Formula  Space group  Case  Functional  Remark  γ_surf [J/m^2]
intermetallic TaZn3(0001)  P6_3/mmc, #194  20.0 Å slab  GGA-PBEsol  -  2.03
intermetallic SrPd2Au4(100)  I4/mmm, #139  3.5 Å slab  HISS  doubtful: it includes the strain energy of another functional's geometry  1.15
intermetallic Ti2Fe(001)  I4/mmm, #139  9.4 Å slab  r²SCAN  doubtful  1.66
intermetallic Y2PdAg(110)  P4/mmm, #123  9.9 Å slab  HISS  doubtful: it includes the strain energy of another functional's geometry  1.01
Ag1 B1 S2(001)  C2/c, #15  9.2 Å slab  DFT-LDA  doubtful: it includes the strain energy of another functional's geometry  0.53
magnesium lanthanum copper phosphide MgLaCuP2  P3m1, #156  (11-20) facet, 6.2 Å slab  r²SCAN  -  1.04
ScBi2S4Cl  C2/m  (010) surface, 9.8 Å film  r²SCAN  -  0.64
fergusonite gadolinium orthotantalate(010)  C2/c, #15  11.0 Å slab  CHGNet 0.3.0 (machine-learned potential)  -  0.94
titanium rhodium arsenide TiRhAs  F-43m, #216  (110) facet, 8.2 Å slab  r²SCAN  -  1.84
intermetallic ScHfRhCo(110)  F-43m, #216  11.2 Å slab  optB86b-vdW  doubtful: it includes the strain energy of another functional's geometry  1.85
intermetallic Y2InSn2(100)  P4/mbm, #127  3.9 Å slab  HISS  doubtful: it includes the strain energy of another functional's geometry  1.00
Ru3Ga2Al  Cmmm  (010) surface, 12.7 Å film  BLYP  doubtful: it includes the strain energy of another functional's geometry  1.03